Q: What does r²SCAN+rVV10 give for BiNd2 (I4/mmm, no. 139)?
A: The nearest-neighbour Nd–Nd distance is 3.25 Å and the closest Nd–Bi contact distance is 3.28 Å.

Task: estimate the DFT (r2SCAN) result for AlRh7 (Fm-3m, no. 225).
Answer: average atomic basin volume of rhodium from Bader analysis 14.9 Å^3 and average atomic basin volume of aluminum from Bader analysis 5.2 Å^3

Task: estimate the r²SCAN+rVV10 result for RbSiS3 (P-1, no. 2).
Answer: me* at 8° from [110] 0.55 mₑ, me* at 8° from [1−10] 0.69 mₑ and electron mass 10° off the ab-plane normal 8.7 mₑ

Task: estimate the r²SCAN+U result for TlCaVF6 (Imma).
Answer: computed bandgap 1.87 eV

Task: estimate the DFT (r2SCAN) result for TaNbB4 (Immm).
Answer: density of states at the Fermi energy including spin-orbit interaction 0.33 per eV per atom and cohesive energy with SOC 7.16 eV atom⁻¹

Task: estimate the r²SCAN+rVV10 result for TlSbO2 (C2/c).
Answer: computed bandgap 1.34 eV

Q: What does r²SCAN+U give for PuLi5O6 (C2/m, no. 12)?
A: The avg. Bader charge (Li) is 0.90 e, the avg. Bader charge (Pu) is 2.68 e and the avg. Bader charge (O) is -1.20 e.

Q: What does r²SCAN+U shifted to the HSE06 gap give for CoAg3Cl2F6 (P-1, no. 2)?
A: The Δn (long-wavelength limit) is 0.938, the double refraction for 589 nm light is 1.520, the direct-transition absorption onset at α = 1 × 10⁴ cm⁻¹ is 1.24 eV, the computed E_onset − Eg is 0.04 eV, the direct-transition absorption onset at α = 10 × 10⁴ cm⁻¹ is 1.38 eV and the theoretical maximum power conversion efficiency of a 0.5 μm thick solar cell from direct absorption is 31.6 %.